First-principles data

Calculations on CuMg14AlO16 (Pmmm, #47) with DFT-r2SCAN yield a bulk elastic modulus of 168 GPa.
Calculations on La12Y11BiO24(O2)12 (Cm) with DFT-r2SCAN yield a bulk elastic modulus of 139 GPa.
With DFT-r2SCAN, we obtain for LuGaO3 (P6_3cm, #185) a bulk elastic modulus of 185 GPa.
With r²SCAN+rVV10, we obtain for Cd3BeS4 (Pmn21) a bulk elastic modulus of 70 GPa.
Calculations on Ti2CrB6 (P6/mmm, #191) with DFT-r2SCAN yield a bulk elastic modulus of 249 GPa.
With r²SCAN+rVV10, we obtain for MgCl6 (P-1) a bulk elastic modulus of 18 GPa.
With r²SCAN+rVV10, we obtain for K4Zn3F10 (I4/mmm, #139) a bulk elastic modulus of 72 GPa.
With DFT-r2SCAN, we obtain for Gd3BiO3 (C2/m, #12) a bulk elastic modulus of 98 GPa.
With r²SCAN+rVV10, we obtain for TiTaOs2 (Fm-3m, #225) a bulk elastic modulus of 292 GPa.
Calculations on Fe2Be (I4/mcm) with DFT-r2SCAN yield a bulk elastic modulus of 154 GPa.
With DFT-r2SCAN, we obtain for DyPtAl (Pnma, #62) a bulk elastic modulus of 124 GPa.
With DFT-r2SCAN, we obtain for YMnB (P4/nmm, #129) a bulk elastic modulus of 78 GPa.
Calculations on MgHg2Cd2Te5 (Cm, #8) with r²SCAN+rVV10 yield a bulk elastic modulus of 42 GPa.
Calculations on MnZr(BO3)2 (R-3, #148) with r²SCAN+U yield a bulk elastic modulus of 146 GPa.
With r²SCAN+rVV10, we obtain for Ta4N5 (I4/m, #87) a bulk elastic modulus of 319 GPa.
With DFT-r2SCAN, we obtain for ScCoPO (P4/nmm, #129) a bulk elastic modulus of 127 GPa.
Calculations on Ca16BiMo15O48 (P1) with r²SCAN+U yield a bulk elastic modulus of 168 GPa.
With DFT-r2SCAN, we obtain for Cu3Ru4O12 (Im-3, #204) a bulk elastic modulus of 241 GPa.
With r²SCAN+rVV10, we obtain for Ag16Zn8CoSn7Te8S24 (Cm, #8) a bulk elastic modulus of 59 GPa.
Calculations on Ca3Pt4Al7 (I4/mmm, #139) with DFT-r2SCAN yield a bulk elastic modulus of 76 GPa.
With DFT-r2SCAN, we obtain for Sc4Ni2Hg5 (P2/m, #10) a bulk elastic modulus of 82 GPa.
Calculations on Ba4CeTiO8 (Cmmm, #65) with DFT-r2SCAN yield a bulk elastic modulus of 108 GPa.
With DFT-r2SCAN, we obtain for NdCr2Ge2N (P4/mmm) a bulk elastic modulus of 122 GPa.
With DFT-r2SCAN, we obtain for TiNb2Mo (Fm-3m, #225) a bulk elastic modulus of 173 GPa.